Computed values

r2SCAN gives the (211) facet of Mg-Cu compound MgCu2 (Fd-3m, #227) a surface energy σ of 1.44 J m⁻².
r2SCAN+rVV10 gives the (0001) facet of LiBiS2 (lithium bismuth sulfide) (R-3m, #166) a surface energy σ of 0.46 J m⁻².
r2SCAN+rVV10 predicts that the (01-13) facet of Y-Zn-Al compound Y3Zn2Al (P-3m1, #164) has a surface energy σ of 1.39 J m⁻².
r2SCAN predicts that a cubic antiperovskite Ba3SbN(110) slab (Pm-3m, #221) (remark: may be polar) has a surface energy σ of 0.92 J m⁻².
r2SCAN predicts that a C1 Li1 Nb2 S2(0001) slab (P3m1, #156) has a surface energy σ of 0.83 J m⁻².
r2SCAN gives the (15-2) surface of Sn3WO6 (C2/c) a surface energy σ of 0.09 J m⁻².
PBEsol predicts that the (1-10) facet of CoNi7Si8 (cobalt nickel silicide) (P-1, #2) (treated as non-magnetic) has a surface energy σ of 2.07 J m⁻².
r2SCAN+rVV10 predicts that the (30-31) facet of Nd-Dy compound NdDy3 (P63/mmc, #194) has a surface energy σ of 1.15 J m⁻².